Relaxed structures from a DFT study of C substituting for Si at the coincidence interface of C54 TiSi2(001) with Si-terminated 3C-SiC(111)

They can include metastable forms and reference structures, such as a clean host or a free molecule. Learned potentials proposed many of the starting structures, and made any amorphous part.

A slab (C29Si69Ti21, net moment 1 μB), relaxed in r2SCAN with the first 23 atoms held:
119
Lattice="7.1153 4.1324 0 -7.1577 4.1324 0 0 0 36.32" pbc="T T F"
Si 2.013 2.316 14.02
Si -1.06 2.913 13.993
Si 0.956 5.28 13.977
Si -2.12 5.855 14.02
Si -0.066 8.226 14.012
Si -4.133 3.515 14.056
Si 4.022 4.667 14.057
C -3.802 5.279 14.547
C 0.277 1.771 14.618
C -0.731 4.649 14.614
C -2.76 2.281 14.693
C 5.426 3.492 14.686
C 2.333 4.121 14.692
C 1.263 7.054 14.693
Ti -1.344 1.059 16.422
Si 0.933 2.021 16.514
Si -1.376 4.418 16.481
Ti 0.907 5.341 16.52
Si -3.173 2.805 16.6
Si 2.775 3.618 16.587
Si -6.112 3.726 16.58
Si -1.448 6.82 16.588
Ti -3.806 5.271 16.728
C -3.791 5.272 5.727
Si 0.971 5.274 6.172
Si 4.005 4.692 6.446
Si -0.059 8.191 6.45
Si -1.03 2.932 6.45
Si 2.071 2.277 6.589
Si -4.115 3.577 6.589
Si -2.158 5.826 6.588
C 0.331 1.71 7.042
C -2.751 2.351 7.038
C 5.368 3.487 7.04
C 2.341 4.063 7.056
C -0.754 4.691 7.057
C 1.32 7.062 7.061
C -3.788 5.272 7.389
Si 0.315 1.723 8.98
Si -2.757 2.332 8.978
Si 5.384 3.493 8.977
Si 2.332 4.088 8.96
Si -0.735 4.684 8.96
Si 1.304 7.044 8.964
Si -3.791 5.274 9.174
C -1.395 1.136 9.573
C 0.628 3.503 9.581
C 2.665 5.857 9.589
C -0.397 6.455 9.583
C 3.698 2.931 9.656
C -2.417 4.081 9.655
C -5.504 4.675 9.66
Si -1.398 1.135 11.493
Si 3.699 2.924 11.532
Si 0.627 3.495 11.484
Si -2.427 4.082 11.532
Si -5.499 4.68 11.537
Si 2.67 5.86 11.497
Si -0.405 6.458 11.486
C 1.985 2.339 12.121
C -1.073 2.897 12.112
C -4.132 3.48 12.143
C 0.964 5.272 12.104
C -2.086 5.869 12.121
C -0.081 8.225 12.124
C 4.031 4.684 12.151
Ti -0.23 3.202 18.557
Si -0.164 0.466 18.717
Si -2.609 1.711 18.679
Ti -4.9 3.178 18.686
Ti 4.454 3.22 18.677
Si 2.185 4.674 18.695
Si -0.288 5.94 18.74
Si 2.099 1.779 18.827
Si -2.562 4.634 18.83
Si -0.263 1.813 20.802
Ti -2.598 3.167 20.842
Si -0.189 4.579 20.808
Ti 2.151 3.231 20.858
Si -4.971 4.565 20.863
Si 4.583 4.582 20.862
Si 2.094 5.946 20.864
Si -2.638 5.973 20.866
Ti -0.242 7.333 20.862
Ti 0.967 1.138 22.967
Si -1.361 2.547 22.973
Si 3.368 2.531 22.983
Si -3.817 3.869 22.973
Si 0.916 3.864 22.991
Si 5.685 3.86 22.975
Ti -1.417 5.253 22.969
Ti 3.337 5.261 22.993
Si 0.979 6.647 22.987
Ti -1.417 1.131 25.075
Si -3.767 2.539 25.111
Si 0.994 2.543 25.11
Si -6.188 3.865 25.099
Si -1.456 3.876 25.14
Si 3.299 3.873 25.139
Ti -3.79 5.267 25.094
Ti 0.964 5.263 25.141
Si -1.373 6.636 25.114
Si -0.102 0.631 27.129
Si -2.607 1.812 27.206
Si 2.149 1.795 27.227
Ti 4.549 3.151 27.21
Ti -4.997 3.205 27.286
Ti -0.22 3.233 27.314
Si -2.648 4.592 27.282
Si 2.182 4.585 27.329
Si -0.277 5.885 27.28
Si 0.022 7.544 29.044
Si 4.276 4.676 29.269
Si -4.4 4.785 29.3
Ti -2.502 3.053 29.363
Ti 2.186 3.13 29.373
Ti -1.814 5.787 29.375
Si -0.239 1.746 29.49
Si -0.085 4.058 29.922

A slab (C29Si69Ti21, net moment 3 μB), relaxed in r2SCAN with the first 23 atoms held:
119
Lattice="7.1153 4.1324 0 -7.1577 4.1324 0 0 0 36.32" pbc="T T F"
Si 2.013 2.316 14.02
Si -1.06 2.913 13.993
Si 0.956 5.28 13.977
Si -2.12 5.855 14.02
Si -0.066 8.226 14.012
Si -4.133 3.515 14.056
Si 4.022 4.667 14.057
C -3.802 5.279 14.547
C 0.277 1.771 14.618
C -0.731 4.649 14.614
C -2.76 2.281 14.693
C 5.426 3.492 14.686
C 2.333 4.121 14.692
C 1.263 7.054 14.693
Ti -1.344 1.059 16.422
Si 0.933 2.021 16.514
Si -1.376 4.418 16.481
Ti 0.907 5.341 16.52
Si -3.173 2.805 16.6
Si 2.775 3.618 16.587
Si -6.112 3.726 16.58
Si -1.448 6.82 16.588
Ti -3.806 5.271 16.728
C -3.79 5.272 5.727
Si 0.972 5.273 6.173
Si -1.031 2.926 6.447
Si 4.008 4.693 6.445
Si -0.059 8.195 6.448
Si 2.072 2.278 6.59
Si -4.115 3.578 6.589
Si -2.157 5.826 6.587
C 0.333 1.711 7.045
C -2.752 2.351 7.042
C 5.369 3.487 7.04
C 2.343 4.064 7.056
C -0.754 4.688 7.054
C 1.319 7.063 7.06
C -3.787 5.272 7.39
Si 0.316 1.724 8.982
Si -2.758 2.332 8.98
Si 5.384 3.493 8.977
Si 2.333 4.088 8.96
Si -0.734 4.683 8.959
Si 1.303 7.044 8.963
Si -3.791 5.274 9.174
C -1.395 1.137 9.574
C 0.629 3.503 9.581
C 2.664 5.857 9.588
C -0.397 6.455 9.582
C 3.699 2.932 9.656
C -2.416 4.081 9.656
C -5.504 4.674 9.66
Si -1.398 1.135 11.493
Si 3.699 2.924 11.532
Si 0.627 3.496 11.484
Si -2.427 4.082 11.532
Si -5.499 4.68 11.537
Si 2.669 5.86 11.496
Si -0.406 6.458 11.485
C 1.985 2.339 12.121
C -1.073 2.897 12.112
C -4.132 3.48 12.143
C 0.964 5.272 12.104
C -2.086 5.869 12.121
C -0.081 8.225 12.124
C 4.031 4.684 12.151
Ti -0.231 3.202 18.557
Si -0.165 0.465 18.717
Si -2.61 1.71 18.679
Ti -4.901 3.177 18.685
Ti 4.454 3.219 18.677
Si 2.184 4.673 18.695
Si -0.289 5.939 18.74
Si 2.098 1.777 18.827
Si -2.562 4.633 18.831
Si -0.265 1.813 20.802
Ti -2.6 3.166 20.844
Si -0.192 4.579 20.808
Ti 2.149 3.23 20.857
Si -4.971 4.564 20.863
Si 4.581 4.581 20.863
Si 2.091 5.945 20.863
Si -2.64 5.971 20.867
Ti -0.244 7.333 20.862
Ti 0.967 1.138 22.966
Si -1.364 2.544 22.975
Si 3.368 2.532 22.983
Si -3.82 3.869 22.976
Si 0.916 3.863 22.988
Si 5.683 3.862 22.978
Ti -1.418 5.255 22.971
Ti 3.335 5.263 22.991
Si 0.979 6.649 22.984
Ti -1.42 1.132 25.084
Si -3.764 2.538 25.116
Si 0.991 2.542 25.107
Si -6.188 3.862 25.098
Si -1.458 3.873 25.138
Si 3.291 3.878 25.137
Ti -3.789 5.268 25.098
Ti 0.955 5.264 25.134
Si -1.375 6.64 25.116
Si -0.084 0.642 27.125
Si -2.623 1.775 27.235
Si 2.149 1.806 27.233
Ti 4.541 3.146 27.213
Ti -4.987 3.211 27.287
Ti -0.221 3.235 27.305
Si -2.634 4.581 27.284
Si 2.174 4.616 27.314
Si -0.274 5.882 27.284
Si 0.01 7.562 29.053
Si 4.526 4.597 29.347
Si -4.346 4.804 29.296
Ti -2.479 3.026 29.371
Ti 2.257 3.175 29.36
Ti -1.796 5.786 29.383
Si -0.182 1.76 29.478
Si -0.051 4.065 29.91
